DFT results

crystal & symmetry & system & experiment & theory & calculated smallest direct gap [eV] \\
\hline
tetragonal Cs$_2$CaMgSb$_2$ & P$\bar{4}$m2 & - & - & r2SCAN0 & 2.707 \\
rhombohedral YSbO$_3$ & R3m & at 1.5 GPa & - & GGA-PBEsol & 3.602 \\
monoclinic CsInCl$_2$ & C2/c & - & - & HSE & 3.229 \\
4H-SiC & - & at 15 GPa & SiC (cubic, F-43m) at ambient pressure: smallest direct gap = 6.0 eV (300 K) & GW (G₀W₀@HSE06) & 4.748 \\
Li2TlGaTe4 & I-4 & +1% uniaxial strain along [001] & - & r2SCAN0 & 2.519 \\
Li2GaScO4 & P2/m & - & - & r2SCAN+D3(BJ) & 4.719 \\
tetragonal Rb$_2$SCl$_4$IBr & I4mm & - & - & HSE & 2.413 \\
periclase (MgO) & - & +1% uniaxial strain along [001] & unstrained MgO (magnesia, Fm-3m): band gap = 7.8 eV & HSE & 6.511 \\